DFT results

TiCoGe (F-43m), (111) surface by DFT (r2SCAN) => specific surface energy 1.71 J/m^2
Lu3CuGeS7 (P63) by DFT (r2SCAN) => theoretical bandgap energy 1.92 eV
Al<sub>2</sub>GeSe (I-42d) by HSE06+D3 => theoretical minimum direct energy gap 1.95 eV, theoretical band gap with SOC 1.73 eV, ρ 3.72 g/cc, energy above the convex hull of competing phases 46 meV/atom
Al<sub>2</sub>SnS<sub>4</sub> (P4/n) by r2SCAN+rVV10 => formation energy per atom -1.01 eV/atom
PdInSb (Cmce), H<sub>i</sub> by DFT (r2SCAN) => binding energy E<sub>b</sub> of one inserted H atom -0.71 eV, V(host + one H atom) − V(host) 6.7 Å³, H-induced change in net cell magnetic moment (one atom added) 0.00 μB
Sc<sub>3</sub>IrV<sub>4</sub>O<sub>16</sub> (P2) by r2SCAN+U => formation energy per atom -2.68 eV/atom
CaMnFeO<sub>4</sub> (Pnma) by r2SCAN+U => max. atomic moment 3.94 μB, saturation magnetisation μ_0M_s 0.16 T, energy change from FM to the most stable non-FM ordering -66 meV per magnetic atom
TaW<sub>3</sub>TcO<sub>15</sub> (P2<sub>1</sub>) by DFT (r2SCAN) => ρ 6.19 g/cc, energy above the convex hull of competing phases 22 meV/atom, cohesive energy per atom 6.26 eV/atom
NbSi (Pnma) by DFT (r2SCAN) => volume per atom 15.4 Å³ per atom
Hf<sub>2</sub>Nb<sub>4</sub>Ge<sub>6</sub>Sb<sub>5</sub>Te (P4mm) by DFT (r2SCAN) => incompressibility 115 GPa
Cd4Se3S (Pmn21), Br on Se's site by derived from HSE06, and from a hydrogen-like model (on r2SCAN's band mass), and from the study of a defect (r2SCAN, against HSE06's band edges) => ionised-donor formation energy ΔE<sub>f</sub> at the CB minimum 0.49 eV
Na<sub>8</sub>Au<sub>2</sub>Te<sub>5</sub>Cl<sub>30</sub> (P-1) by hybrid DFT (HSE06) => theoretical bandgap energy 2.98 eV
SrZnSi (P-6m2) by DFT (r2SCAN) => formation energy per atom -0.49 eV/atom
Be2TeSe (Pna21) by a search for surface states (r2SCAN+rVV10) (remark: may differ on a face or cut of like energy) => theoretical part of the energy gap E<sub>g</sub> taken up by surface states 0.22 eV, theoretical in-gap extent of occupied surface states above the bulk VBM 0.00 eV, theoretical intrusion of empty surface bands into the bulk gap 0.22 eV
Co8Si (I4/mmm), (301) surface by DFT (r2SCAN) => specific surface energy 2.12 J/m^2
K<sub>2</sub>NaSrCaY<sub>3</sub>Mn<sub>4</sub>O<sub>16</sub>(001) surface (P-1) by DFT (r2SCAN) => ionisation energy 3.53 eV
D023 MnPd3 (I4/mmm) by DFT (r2SCAN) => incompressibility 162 GPa
CuInSeS (I212121) by DFT (r2SCAN) => formation energy per atom -0.59 eV/atom
C<sub>3</sub>F<sub>4</sub>(100) surface (Pbcn) by r2SCAN+rVV10 => specific surface energy 0.12 J/m^2
YSc<sub>3</sub>Hf<sub>5</sub>Ge<sub>8</sub>Se<sub>24</sub> (Cm) by r2SCAN+D4 => formation energy per atom -1.12 eV/atom
Li<sub>2</sub>BiAsS<sub>4</sub> (P2<sub>1</sub>) by r2SCAN+D4 => theoretical bandgap energy 1.85 eV
PdPtIn2 (P-3m1), (01-16) surface by DFT (r2SCAN) => work function φ 4.48 eV
RbSc<sub>19</sub>Zr<sub>4</sub>O<sub>4</sub> (P-6m2) by DFT (r2SCAN) => formation energy per atom -0.87 eV/atom
Sr8O7(O2) (C2/c) by DFT (r2SCAN) => volume per atom 16.7 Å³ per atom